DFT results

DFT-LDA predicts that BaTa2Se2S4 (Cm) (remark: doubtful: it includes the strain energy of another functional's geometry) has an excess enthalpy over a mechanical mixture of C2/m BaTa₂S₆ and C2/m BaTa₂Se₆ of -13.44 meV per atom.

rSCAN gives monoclinic Ta₂BaSe₃S₃ (Cm, no. 8) (remark: doubtful: it includes the strain energy of another functional's geometry) an excess enthalpy over a mechanical mixture of C2/m BaTa₂S₆ and C2/m BaTa₂Se₆ of -11.86 meV per atom.